DFT results

Q: What does r²SCAN give for tetragonal Y2Ba3O5Br2 [I4/mmm]?
A: The main component Vzz of the EFG tensor at Y is 12.2 ×10²¹ V/m², the yttrium electric field gradient (EFG) asymmetry parameter is 0.00, the main component Vzz of the EFG tensor at Br is 3.26 ×10²¹ V/m², the bromine electric field gradient (EFG) asymmetry parameter is 0.00, the magnitude of the Br quadrupole coupling constant is 24.4 MHz and the highest nuclear quadrupole resonance frequency of bromine is 12.2 MHz.

Task: estimate the r²SCAN result for monoclinic Pt5PdSc4 [C2/m].
Answer: main component Vzz of the EFG tensor at Pd 7.94 ×10²¹ V/m², palladium electric field gradient (EFG) asymmetry parameter 0.70, magnitude of the Pd quadrupole coupling constant 127 MHz and highest nuclear quadrupole resonance frequency of palladium 35.2 MHz

Task: estimate the r2SCAN+U result for Zn2Co3O8 [P-1].
Answer: main component Vzz of the EFG tensor at Zn 2.87 ×10²¹ V/m², zinc electric field gradient (EFG) asymmetry parameter 0.96, magnitude of the Zn quadrupole coupling constant 8.46 MHz and highest nuclear quadrupole resonance frequency of zinc 2.25 MHz

Q: What does r²SCAN give for LiCePu2S4 [P2/m]?
A: The main component Vzz of the EFG tensor at Li is 0.02 ×10²¹ V/m².

Task: estimate the r²SCAN result for monoclinic In2Ni2Mg [P21/m].
Answer: main component Vzz of the EFG tensor at Mg 2.72 ×10²¹ V/m², magnesium electric field gradient (EFG) asymmetry parameter 0.11, magnitude of the Mg quadrupole coupling constant 13.1 MHz and highest nuclear quadrupole resonance frequency of magnesium 3.92 MHz

Task: estimate the r²SCAN result for orthorhombic Mg2LaGeN [Cmcm].
Answer: main component Vzz of the EFG tensor at N -1.10 ×10²¹ V/m², nitrogen electric field gradient (EFG) asymmetry parameter 0.46, magnitude of the N quadrupole coupling constant 0.545 MHz and highest nuclear quadrupole resonance frequency of nitrogen 0.472 MHz

Q: What does r2SCAN+rVV10 give for monoclinic NbTiTe4 [P2/m]?
A: The main component Vzz of the EFG tensor at Ti is -3.62 ×10²¹ V/m², the titanium electric field gradient (EFG) asymmetry parameter is 0.13, the magnitude of the Ti quadrupole coupling constant is 21.6 MHz, the highest nuclear quadrupole resonance frequency of titanium is 4.63 MHz, the main component Vzz of the EFG tensor at Nb is -7.27 ×10²¹ V/m² and the niobium electric field gradient (EFG) asymmetry parameter is 0.11.

Task: estimate the r2SCAN+U result for tetragonal RhNiO4 [I41md].
Answer: main component Vzz of the EFG tensor at Ni -0.74 ×10²¹ V/m², nickel electric field gradient (EFG) asymmetry parameter 0.69, magnitude of the Ni quadrupole coupling constant 2.91 MHz, highest nuclear quadrupole resonance frequency of nickel 1.57 MHz, main component Vzz of the EFG tensor at Rh -11.4 ×10²¹ V/m² and rhodium electric field gradient (EFG) asymmetry parameter 0.46

Task: estimate the r2SCAN+rVV10 result for tetragonal GaTl4Br5 [I4/mmm].
Answer: main component Vzz of the EFG tensor at Ga -2.02 ×10²¹ V/m², gallium electric field gradient (EFG) asymmetry parameter 0.00, magnitude of the Ga quadrupole coupling constant 8.34 MHz and highest nuclear quadrupole resonance frequency of gallium 4.17 MHz

Q: What does r2SCAN+rVV10 give for monoclinic BiLaCl6 [C2/m]?
A: The main component Vzz of the EFG tensor at La is -7.68 ×10²¹ V/m², the lanthanum electric field gradient (EFG) asymmetry parameter is 0.69, the magnitude of the La quadrupole coupling constant is 38.2 MHz, the highest nuclear quadrupole resonance frequency of lanthanum is 7.78 MHz, the main component Vzz of the EFG tensor at Bi is 9.68 ×10²¹ V/m² and the bismuth electric field gradient (EFG) asymmetry parameter is 0.71.

Task: estimate the r2SCAN+rVV10 result for cubic Ga2La6NF [Fm-3m].
Answer: main component Vzz of the EFG tensor at F 0.00 ×10²¹ V/m²

Q: What does r²SCAN give for hexagonal SnZnCa [P63/mmc]?
A: The main component Vzz of the EFG tensor at Ca is 0.14 ×10²¹ V/m², the calcium electric field gradient (EFG) asymmetry parameter is 0.00, the magnitude of the Ca quadrupole coupling constant is 0.142 MHz, the highest nuclear quadrupole resonance frequency of calcium is 0.030 MHz, the main component Vzz of the EFG tensor at Zn is 9.54 ×10²¹ V/m² and the zinc electric field gradient (EFG) asymmetry parameter is 0.00.